Computed values

At the r2SCAN level, Rb2ZrTe3 (P21/c) shows a bulk modulus of 16 GPa.
According to r2SCAN+rVV10, Bi2Mg (I4_122) has a bulk modulus of 31 GPa.
At the r2SCAN+rVV10 level, PaGeTe (I4/mmm) shows a bulk modulus of 89 GPa.
According to r2SCAN, Sc4Si3Se (Cmcm) has a bulk modulus of 99 GPa.
According to r2SCAN+rVV10, ordered Ge0.75Si0.25S2 (P-4m2) has a bulk modulus of 35 GPa.
At the r2SCAN level, AlInMnS4 (I-4) shows a bulk modulus of 39 GPa.
At the r2SCAN+rVV10 level, Sn3TiO5 (R3) shows a bulk modulus of 39 GPa.
According to r2SCAN, Zr3LiN4 (I4/mmm) has a bulk modulus of 228 GPa.